Computed values

Task: estimate the r2SCAN result for triclinic CuNpF₆ [P-1, no. 2].
Answer: electron effective mass for density of states calculations 6.0 m_e, 300 K effective density of conduction-band states N_C 3.7e+20 cm⁻³, CB1–CB2 separation within the CBM spin channel 1.01 eV, energy offset to the CBM of the other spin channel 1.35 eV, hole effective mass m_p* 6.4 m_e and m_dh* 4.6 m_e

Task: estimate the r2SCAN+rVV10 result for monoclinic Sn₂SiSe₄ [P2₁/m, no. 11].
Answer: electron effective mass for density of states calculations 0.66 m_e, 300 K effective density of conduction-band states N_C 1.4e+19 cm⁻³, energy separation between the two lowest conduction bands 0.55 eV, hole effective mass m_p* 0.46 m_e, m_dh* 0.74 m_e and VB effective density of states at 300 K 1.6e+19 cm⁻³

Q: What does r2SCAN give for cubic Tl₄HgPu₃O₁₂ [Im-3m, no. 229]?
A: The electron effective mass for density of states calculations is 0.77 m_e, the 300 K effective density of conduction-band states N_C is 1.7e+19 cm⁻³, the CB1–CB2 separation within the CBM spin channel is 0.33 eV, the energy offset to the CBM of the other spin channel is 1.09 eV, the hole effective mass m_p* is 1.5 m_e and the m_dh* is 1.4 m_e.

Task: estimate the r2SCAN+rVV10 result for triclinic C₁₇H₁₅N₃OS [P-1, no. 2].
Answer: electron effective mass for density of states calculations 6.7 m_e, 300 K effective density of conduction-band states N_C 4.4e+20 cm⁻³, energy separation between the two lowest conduction bands 0.13 eV, hole effective mass m_p* 14 m_e, m_dh* 9.6 m_e and VB effective density of states at 300 K 7.5e+20 cm⁻³

Q: What does r2SCAN give for γ-Ba₄Ta₂O₉ [P6₃/m, no. 176]?
A: The electron effective mass for density of states calculations is 2.4 m_e, the 300 K effective density of conduction-band states N_C is 9.1e+19 cm⁻³, the energy separation between the two lowest conduction bands is 0.08 eV, the hole effective mass m_p* is 6.5 m_e, the m_dh* is 13 m_e and the VB effective density of states at 300 K is 1.2e+21 cm⁻³.

Task: estimate the r2SCAN+rVV10 result for monoclinic Sr₆Bi₂AsN [P2₁/c, no. 14].
Answer: electron effective mass for density of states calculations 0.12 m_e, 300 K effective density of conduction-band states N_C 1.1e+18 cm⁻³, energy separation between the two lowest conduction bands 0.25 eV, hole effective mass m_p* 0.73 m_e, m_dh* 0.87 m_e and VB effective density of states at 300 K 2e+19 cm⁻³

Q: What does r2SCAN give for tetragonal Am₂GeMoO₈ [I-4, no. 82]?
A: The electron effective mass for density of states calculations is 1.4 m_e, the 300 K effective density of conduction-band states N_C is 4.1e+19 cm⁻³, the CB1–CB2 separation within the CBM spin channel is 0.32 eV, the energy offset to the CBM of the other spin channel is 0.92 eV, the hole effective mass m_p* is 15 m_e and the m_dh* is 9.6 m_e.

Task: estimate the r2SCAN+rVV10 result for monoclinic Rb₂LaNpS₄ [P2/m, no. 10].
Answer: electron effective mass for density of states calculations 1.2 m_e, 300 K effective density of conduction-band states N_C 3.3e+19 cm⁻³, CB1–CB2 separation within the CBM spin channel 0.02 eV, hole effective mass m_p* 3.3 m_e, m_dh* 3.3 m_e and VB effective density of states at 300 K 1.5e+20 cm⁻³

Q: What does r2SCAN+rVV10 give for Ba4Te3Se [Cmmm]?
A: The electron effective mass for density of states calculations is 0.85 m_e, the 300 K effective density of conduction-band states N_C is 2e+19 cm⁻³, the energy separation between the two lowest conduction bands is 0.00 eV, the hole effective mass m_p* is 0.75 m_e, the m_dh* is 1.1 m_e and the VB effective density of states at 300 K is 2.9e+19 cm⁻³.

Task: estimate the r2SCAN result for monoclinic NaYSi₂O₆ [P2₁/c, no. 14].
Answer: electron effective mass for density of states calculations 0.51 m_e, 300 K effective density of conduction-band states N_C 9.1e+18 cm⁻³, energy separation between the two lowest conduction bands 0.64 eV, hole effective mass m_p* 6.2 m_e, m_dh* 11 m_e and VB effective density of states at 300 K 9.7e+20 cm⁻³

Q: What does r2SCAN+U give for NiAl2O4 [Imma]?
A: The electron effective mass for density of states calculations is 4.5 m_e, the 300 K effective density of conduction-band states N_C is 2.4e+20 cm⁻³, the CB1–CB2 separation within the CBM spin channel is 0.04 eV, the hole effective mass m_p* is 1.5 m_e, the m_dh* is 4.1 m_e and the VB effective density of states at 300 K is 2.1e+20 cm⁻³.

Task: estimate the r2SCAN result for orthorhombic SrNiNpS₃ [Cmcm, no. 63].
Answer: electron effective mass for density of states calculations 0.53 m_e, 300 K effective density of conduction-band states N_C 9.8e+18 cm⁻³, CB1–CB2 separation within the CBM spin channel 0.45 eV, energy offset to the CBM of the other spin channel 0.90 eV, hole effective mass m_p* 2.5 m_e and m_dh* 2.1 m_e

Task: estimate the r2SCAN result for RaEu2F8 [C2/m].
Answer: electron effective mass for density of states calculations 35 m_e, 300 K effective density of conduction-band states N_C 5.2e+21 cm⁻³, CB1–CB2 separation within the CBM spin channel 3.73 eV, m_dh* 35 m_e, VB effective density of states at 300 K 5.2e+21 cm⁻³ and splitting between the top valence band and the next same-spin band 0.00 eV

Q: What does r2SCAN give for orthorhombic LaMoN₃ [Ama2, no. 40]?
A: The electron effective mass for density of states calculations is 0.54 m_e, the 300 K effective density of conduction-band states N_C is 1e+19 cm⁻³, the energy separation between the two lowest conduction bands is 1.19 eV, the hole effective mass m_p* is 1.1 m_e, the m_dh* is 3.3 m_e and the VB effective density of states at 300 K is 1.5e+20 cm⁻³.

Task: estimate the r2SCAN+rVV10 result for rhombohedral Tl₂PbBe₂F₈ [R-3m, no. 166].
Answer: electron effective mass for density of states calculations 4.2 m_e, 300 K effective density of conduction-band states N_C 2.2e+20 cm⁻³, energy separation between the two lowest conduction bands 0.70 eV, hole effective mass m_p* 4.5 m_e, m_dh* 14 m_e and VB effective density of states at 300 K 1.3e+21 cm⁻³

Task: estimate the r2SCAN result for trigonal GaPaSnO₆ [P-31c, no. 163].
Answer: electron effective mass for density of states calculations 29 m_e, 300 K effective density of conduction-band states N_C 3.9e+21 cm⁻³, energy separation between the two lowest conduction bands 0.00 eV, hole effective mass m_p* 1.7 m_e, m_dh* 7.2 m_e and VB effective density of states at 300 K 4.8e+20 cm⁻³

Task: estimate the r2SCAN+rVV10 result for cubic ordered Rb₀.₂₅K₀.₇₅Cl [Pm-3m, no. 221].
Answer: electron effective mass for density of states calculations 0.44 m_e, 300 K effective density of conduction-band states N_C 7.4e+18 cm⁻³, energy separation between the two lowest conduction bands 1.05 eV, hole effective mass m_p* 3.3 m_e, m_dh* 8.7 m_e and VB effective density of states at 300 K 6.4e+20 cm⁻³

Task: estimate the r2SCAN+U+rVV10 result for Ca3Fe2O5Br2 [I4/mmm].
Answer: electron effective mass for density of states calculations 28 m_e, 300 K effective density of conduction-band states N_C 3.7e+21 cm⁻³, CB1–CB2 separation within the CBM spin channel 0.00 eV, hole effective mass m_p* 1.1 m_e, m_dh* 4.1 m_e and VB effective density of states at 300 K 2.1e+20 cm⁻³

Q: What does r2SCAN+rVV10 give for tetragonal BaPbTeSe [P4/mmm, no. 123]?
A: The electron effective mass for density of states calculations is 0.60 m_e, the 300 K effective density of conduction-band states N_C is 1.2e+19 cm⁻³, the energy separation between the two lowest conduction bands is 0.11 eV, the hole effective mass m_p* is 0.21 m_e, the m_dh* is 0.64 m_e and the VB effective density of states at 300 K is 1.3e+19 cm⁻³.

Task: estimate the r2SCAN result for hexagonal SrGaAsO [P6₃mc, no. 186].
Answer: electron effective mass for density of states calculations 0.21 m_e, 300 K effective density of conduction-band states N_C 2.5e+18 cm⁻³, energy separation between the two lowest conduction bands 0.01 eV, hole effective mass m_p* 0.55 m_e, m_dh* 1.2 m_e and VB effective density of states at 300 K 3.3e+19 cm⁻³

Task: estimate the r2SCAN+U+rVV10 result for monoclinic CoFe₂Br₈ [C2/m, no. 12].
Answer: electron effective mass for density of states calculations 14 m_e, 300 K effective density of conduction-band states N_C 1.3e+21 cm⁻³, CB1–CB2 separation within the CBM spin channel 0.00 eV, hole effective mass m_p* 2.2 m_e, m_dh* 2.7 m_e and VB effective density of states at 300 K 1.1e+20 cm⁻³

Task: estimate the r2SCAN+U+rVV10 result for monoclinic TlCoIrCl₆ [C2, no. 5].
Answer: electron effective mass for density of states calculations 14 m_e, 300 K effective density of conduction-band states N_C 1.4e+21 cm⁻³, CB1–CB2 separation within the CBM spin channel 0.08 eV, hole effective mass m_p* 3.5 m_e, m_dh* 7.0 m_e and VB effective density of states at 300 K 4.6e+20 cm⁻³

Task: estimate the r2SCAN result for tetragonal Sr₂ZrTiO₆ [I4/m, no. 87].
Answer: electron effective mass for density of states calculations 2.7 m_e, 300 K effective density of conduction-band states N_C 1.1e+20 cm⁻³, energy separation between the two lowest conduction bands 0.00 eV, hole effective mass m_p* 2.1 m_e, m_dh* 7.9 m_e and VB effective density of states at 300 K 5.5e+20 cm⁻³

Task: estimate the r2SCAN result for high-temperature LiTa₃O₈ [Pmma, no. 51].
Answer: electron effective mass for density of states calculations 1.5 m_e, 300 K effective density of conduction-band states N_C 4.8e+19 cm⁻³, energy separation between the two lowest conduction bands 0.00 eV, hole effective mass m_p* 4.5 m_e, m_dh* 5.6 m_e and VB effective density of states at 300 K 3.3e+20 cm⁻³

Task: estimate the r2SCAN+U+rVV10 result for CrF5 [C2/c].
Answer: electron effective mass for density of states calculations 8.3 m_e, 300 K effective density of conduction-band states N_C 6e+20 cm⁻³, CB1–CB2 separation within the CBM spin channel 0.04 eV, energy offset to the CBM of the other spin channel 0.85 eV, hole effective mass m_p* 17 m_e and m_dh* 14 m_e

Q: What does r2SCAN give for CaGa4S7 [Pmn21]?
A: The electron effective mass for density of states calculations is 0.53 m_e, the 300 K effective density of conduction-band states N_C is 9.6e+18 cm⁻³, the energy separation between the two lowest conduction bands is 0.18 eV, the hole effective mass m_p* is 1.8 m_e, the m_dh* is 4.8 m_e and the VB effective density of states at 300 K is 2.7e+20 cm⁻³.

Q: What does r2SCAN+rVV10 give for orthorhombic MgZn₂Br₆·6H₂O [Immm, no. 71]?
A: The electron effective mass for density of states calculations is 0.39 m_e, the 300 K effective density of conduction-band states N_C is 6.1e+18 cm⁻³, the energy separation between the two lowest conduction bands is 0.64 eV, the hole effective mass m_p* is 3.3 m_e, the m_dh* is 4.9 m_e and the VB effective density of states at 300 K is 2.7e+20 cm⁻³.

Q: What does r2SCAN give for tetragonal Bi₂MgO₄ [P4₂/mbc, no. 135]?
A: The electron effective mass for density of states calculations is 2.5 m_e, the 300 K effective density of conduction-band states N_C is 9.9e+19 cm⁻³, the energy separation between the two lowest conduction bands is 0.00 eV, the hole effective mass m_p* is 2.1 m_e, the m_dh* is 4.6 m_e and the VB effective density of states at 300 K is 2.5e+20 cm⁻³.

Q: What does r2SCAN give for tetragonal RhRuTaO₆ [P4₂nm, no. 102]?
A: The electron effective mass for density of states calculations is 10 m_e, the 300 K effective density of conduction-band states N_C is 8.5e+20 cm⁻³, the CB1–CB2 separation within the CBM spin channel is 0.00 eV, the hole effective mass m_p* is 3.3 m_e, the m_dh* is 3.6 m_e and the VB effective density of states at 300 K is 1.7e+20 cm⁻³.

Q: What does r2SCAN+U+rVV10 give for trigonal TlBiVBr₆ [P-31c, no. 163]?
A: The electron effective mass for density of states calculations is 3.9 m_e, the 300 K effective density of conduction-band states N_C is 2e+20 cm⁻³, the CB1–CB2 separation within the CBM spin channel is 0.00 eV, the hole effective mass m_p* is 9.0 m_e, the m_dh* is 5.0 m_e and the VB effective density of states at 300 K is 2.8e+20 cm⁻³.

Q: What does r2SCAN+rVV10 give for triclinic C₁₈H₁₇BrO₂S [P-1, no. 2]?
A: The electron effective mass for density of states calculations is 8.3 m_e, the 300 K effective density of conduction-band states N_C is 6e+20 cm⁻³, the energy separation between the two lowest conduction bands is 0.00 eV, the hole effective mass m_p* is 16 m_e, the m_dh* is 11 m_e and the VB effective density of states at 300 K is 9.5e+20 cm⁻³.

Task: estimate the r2SCAN+rVV10 result for Cs2CeSnS4 [P2/m].
Answer: electron effective mass for density of states calculations 21 m_e, 300 K effective density of conduction-band states N_C 2.3e+21 cm⁻³, energy separation between the two lowest conduction bands 0.00 eV, hole effective mass m_p* 1.1 m_e, m_dh* 2.1 m_e and VB effective density of states at 300 K 7.4e+19 cm⁻³